Calculated properties

Crystal & Symmetry & Functional & Absorption cross section per unit volume of a small sphere in water from 400 to 700 nm [μm²/μm³] & Absorption cross section per unit volume of a small sphere in water from 700 to 1350 nm [μm²/μm³] \\
\hline
Ca$_{2}$Cu$_{4}$AuGe$_{3}$ & P$\bar{4}$m2 & r²SCAN & 27 & 4.7 \\